Simulation summary

tetragonal AgTh2 (101) (space group I4/mcm, No. 140) (d_slab = 9.1 Å) was studied in r2SCAN, where its surface energy equals 1.26 J/m².